| compound | space group | system | functional | remark | resonance frequency for phonon scattering [THz] |
|---|---|---|---|---|---|
| zincblende boron phosphide | - | lanthanum-on-boron substitution, charge q = 0, with off-site relaxation of La | PBEsol (partly with r2SCAN force constants) + T-matrix | not checked against measurements; from a small supercell, whose images affect the defect strongly; the force constants are rough | 1.5 |
| ZnInGaO4 | R3m | Ta on Zn's site, ordered model, charge +3 | PBEsol (partly with r2SCAN force constants) + T-matrix | not checked against measurements; the defect's scattering is probably a little low; a weak resonance can come from the cell's size; the real, disordered material conducts heat much less well | 2.0 |
| zinc-blende GaAs | F-43m | interstitial N, charge -1 | HSE06 (partly with r2SCAN force constants) + T-matrix | not checked against measurements; the defect's scattering is probably a little low; a weak resonance can come from the cell's size; from a small supercell, whose images affect the defect strongly; rough, as an atom is too loosely held to be harmonic | 1.4 |
| wurtzite AlN | P63mc | As on Al's site, neutral | HSE06 (partly with r2SCAN force constants) + T-matrix | not checked against measurements | 3.4 |
| 3C-SiC | F-43m | Zn on Si's site, neutral, 2 unpaired electrons | PBEsol (partly with r2SCAN force constants) + T-matrix | not checked against measurements; leaves out scattering by the defect's spin or reorientation; rough, as its spin state depends on the k-points | 4.3 |
| zincblende indium(III) phosphide | F-43m | silicon interstitial defect, defect charge of +2 | HSE06 (partly with r2SCAN force constants) + T-matrix | not checked against measurements; the defect's scattering is probably a little low; a weak resonance can come from the cell's size | 3.1 |
| diamond cubic silicon | Fd-3m | fluorine at a substitutional site, q = +1, with off-site relaxation of the fluorine atom | PBEsol (partly with r2SCAN force constants) + T-matrix | not checked against measurements; from a small supercell, whose images affect the defect strongly; rough, as an atom is too loosely held to be harmonic | 1.4 |
| wurtzite zinc(II) oxide | - | phosphorus-on-zinc substitution, defect charge of +3 | r2SCAN + T-matrix | not checked against measurements; the defect's scattering is probably a little low; a weak resonance can come from the cell's size | 2.0 |
| cubic diamond (carbon) | - | fluorine interstitial defect, defect charge of +1 | PBEsol (partly with r2SCAN force constants) + T-matrix | not checked against measurements; from a small supercell, whose images affect the defect strongly; rough, as an atom is too loosely held to be harmonic | 2.4 |
| zincblende aluminum arsenide | - | nickel interstitial defect, neutral charge state | HSE06 (partly with r2SCAN force constants) + T-matrix | not checked against measurements; rough, as an atom is too loosely held to be harmonic | 1.8 |
| wurtzite gallium(III) nitride | P63mc | lead-on-gallium substitution, defect charge of +1 | HSE06 (partly with r2SCAN force constants) + T-matrix | not checked against measurements; the defect's scattering is probably a little low; a weak resonance can come from the cell's size; from a small supercell, whose images affect the defect strongly | 2.8 |
| zinc-blende GeSi | F-43m | Pb on Ge's site, ordered model, neutral | r2SCAN + T-matrix | not checked against measurements; the real, disordered material conducts heat much less well | 1.9 |
| periclase (magnesia) | - | platinum-on-magnesium substitution, charge state 0, 2 unpaired spins | r2SCAN + T-matrix | not checked against measurements; leaves out scattering by the defect's spin or reorientation | 3.2 |
| ZB indium(III) arsenide | - | fluorine interstitial defect, defect charge of -1 | r2SCAN + T-matrix | not checked against measurements; the defect's scattering is probably a little low; a weak resonance can come from the cell's size; the host's gap nearly or wholly closes in this functional | 2.5 |
| β-silicon nitride | P63/m | iron-on-silicon substitution, charge state -2, 4 unpaired electrons | r2SCAN + T-matrix | not checked against measurements; the defect's scattering is probably a little low; a weak resonance can come from the cell's size; leaves out scattering by the defect's spin or reorientation; this method makes the pure crystal's conductivity far too high | 3.2 |